Computed values

1. HfFeNi (Imma), 1 + 1 superlattice: GGA-PBE cell volume per atom 13.9 Å^3/atom
2. ordered PbSnSeTe₀.₅S₀.₅ (P4/mmm), 2/2 superlattice: SevenNet-l3i5 (machine-learned potential) cell volume per atom 29.6 Å^3/atom